SrMg2Ag3 (P6/mmm, hexagonal) by DFT (PBEsol) => density of states within about 0.2 eV of the Fermi level 0.399 states/eV per atom, Drude plasma energy (mean over directions) 6.290 eV, Drude plasma energy (in the basal plane) 5.449 eV, Drude plasma energy (along c) 7.702 eV, resistivity times mean free path, ρλ (mean over directions) 11.46 10⁻¹⁶ Ω m², resistivity times mean free path, ρλ (in the basal plane) 14.70 10⁻¹⁶ Ω m²
TlScF6 (R-3, rhombohedral), +3.6% [0001] uniaxial strain by DFT (PBEsol) => energy relative to the unstrained cell 1.925 meV/atom, uniaxial stress, positive in tension 1.179 GPa
SrN3Br (P21/m, monoclinic) by PET-MAD-S 1.6+D3(BJ) (machine-learned potential) => volume 17.9 Å³/atom
K2PbGeBr6 (R3, rhombohedral) by DFT-LDA (remark: doubtful: it relaxed to a cell whose proportions differ from the given one's by over 8%) => electron effective mass 0.48 m_e